Task: estimate the r²SCAN result for EuY2O4I in P4/mmm.
Answer: polycrystalline shear modulus in the Voigt-Reuss-Hill approximation 22.95 GPa, VRH Young's modulus 61.62 GPa, elastic constant C11 182.7 GPa, elastic constant C12 61.04 GPa, elastic constant C13 20.56 GPa and elastic constant C33 80.41 GPa

Task: estimate the rVV10 result for SnIn4Se7 in P-3m1.
Answer: lowest optical phonon frequency at Γ (imaginary shown as negative) -59.36 cm^-1

Q: What does SevenNet-0 (machine-learned potential) give for Co3PtN in Pm-3m (under biaxial strain of +2% in the (001) plane, other dimensions fixed) (remark: without LO-TO splitting)?
A: The top zone-centre optical mode is 337 cm^-1.

Q: What does HSE06 give for aluminum arsenide in P4_2/mnm (-3.6% strain along the [110] axis, no transverse cell relaxation)?
A: The theoretical minimum direct energy gap is 1.928 eV.
When unstrained AlAs (zincblende, F-43m) is measured, the smallest direct gap is 3.14 eV (300 K, transmission).

Task: estimate the PBEsol result for Ru4ZrGe3 in Im-3m.
Answer: aggregate compressional wave velocity V_P 5.612 km s⁻¹, S-wave velocity of the polycrystalline material 2.679 km s⁻¹ and elastic Debye temperature θ_D 370.2 K

Q: What does AM05 give for KLi2VO4 in I-42m?
A: The lowest optical phonon frequency at Γ (imaginary shown as negative) is 151.4 cm^-1.

Task: estimate the PBEsol result for Ca3IrAl3Si2 in P-62m.
Answer: lowest optical phonon frequency at Γ (imaginary shown as negative) 114.2 cm^-1, ab-plane electron-phonon resistivity at 300 K 39.72 uOhm cm, e-ph resistivity at 300 K (I ∥ c) 81.61 uOhm cm, e-ph coupling constant 0.568 and electronic mean free path at T = 300 K 4.012 nm

Q: What does AK13 give for ZnGa2S2Te2 in C2?
A: The orientationally averaged electronic relative permittivity ε_r,∞ is 6.306 and the isotropically averaged refractive index n(λ → ∞) is 2.511.